product complex for the gas-phase ligand-exchange reaction Mo(CH3)3F3 + Al(CH3)3 → Mo(CH3)4F2 + Al(CH3)2F, spin singlet by ωB97X-D3(BJ) → distance between the Al and F atoms that become bonded in the reaction 1.80 Å, bond order (Mayer) of the Al–F bond formed on going from reactants to products 0.59